DFT results

Calculations on the band of the Hf-O stretch of O bonded to Ga and Hf (mixed with the Ga-O stretch of O bonded to Ga and Hf; one mode per cell) at the reacting site after the step Ga-O-H* + HfCl4 → Ga-O-HfCl3* + HCl (earlier: GaMe3 binds at O-H and loses Me as CH4, then H2O replaces the grafted group's Me with OH, releasing CH4 (twice)) on α-cristobalite SiO2(101) surface with 4.9 single silanol groups per nm² (cell covering 1.6 square nanometres) with r²SCAN+rVV10 (remark: the product may have lower forms) yield an average length of the stretching bonds of 1.885 Å, an interatomic force constant along the bond axis, from the Cartesian Hessian of 26.4 eV/Å² and a relative weight of the specified vibration in the band of 43 %.